Simulation summary

Ag2InGaTe4 [I-4], at 4 GPa | PET-OMat-S (machine-learned potential) (remark: without LO-TO splitting) | highest phonon wavenumber at q = 0 (without LO–TO splitting) 209 cm⁻¹
SiGe [P3m1] | PET-MAD-S 1.6 (machine-learned potential) | mean atomic volume 21.4 Å^3/atom
Sn2GePb5 [Pm], +3% biaxial strain in the (001) plane | r2SCAN meta-GGA | mean atomic volume 39.3 Å^3/atom
GeSi10C [P3m1], -3% biaxial strain in the (0001) plane | DFT-LDA | strain energy 23.57 meV/atom | half-trace of the in-plane stress tensor (compression negative) -7.213 GPa
BiGa2AgTe2 [I-4m2] | SevenNet-0 (machine-learned potential) | single-crystal elastic constant C44 13.15 GPa | Poisson's ratio ν_H in the Hill approximation 0.363 | v_L (polycrystal) 2.883 km/s | transverse sound velocity v_t of the polycrystalline aggregate 1.337 km/s | Debye temperature (elastic) 140.2 K
ScNaRb2Cl6 [Fm-3m], on the lattice of Rb2NaAlCl6 | r2SCAN meta-GGA (remark: doubtful: two programs disagree under PBEsol) | median of the optical transition energies 10.36 eV
Zn2Li2Ca [I4/mmm] | AM05 | mean atomic volume 20.0 Å^3/atom
Mg3Al2O6 [R3m] | MACE-MPA-0+D3(BJ) (machine-learned potential) (remark: without LO-TO splitting) | highest phonon wavenumber at q = 0 (without LO–TO splitting) 665 cm⁻¹